Simulation summary

Task: estimate the DFT-r2SCAN result for a neutral missing Cd atom (v_{Cd}) in chalcopyrite cadmium silicon diarsenide (μ_Cd at the Cd-rich limit).
Answer: formation energy 2.3 eV